{"compound": "CdZnSi2O6", "space_group": "R3", "method": "r2SCAN", "E_f [eV atom⁻¹]": -2.30}